When a S–Sn defect pair (S<sub>O</sub>–Sn<sub>Hf</sub>) in monoclinic hafnium oxide is calculated with PBE0 (remark: a level of S_O–Sn_Hf may be missing), the binding energy of the complex (S<sub>O</sub><sup>••••</sup> + Sn<sub>Hf</sub><sup>×</sup> → (S<sub>O</sub>–Sn<sub>Hf</sub>)<sup>••••</sup>, positive if bound) is 0.49 eV, the binding energy of the complex (S<sub>O</sub><sup>••</sup> + Sn<sub>Hf</sub><sup>×</sup> → (S<sub>O</sub>–Sn<sub>Hf</sub>)<sup>••</sup>, positive if bound) is 0.28 eV, the binding energy of the complex (S<sub>O</sub><sup>×</sup> + Sn<sub>Hf</sub><sup>×</sup> → (S<sub>O</sub>–Sn<sub>Hf</sub>)<sup>×</sup>, positive if bound) is 0.74 eV and the binding energy of the complex (S<sub>O</sub><sup>×</sup> + Sn<sub>Hf</sub>′′ → (S<sub>O</sub>–Sn<sub>Hf</sub>)′′, positive if bound) is 0.64 eV.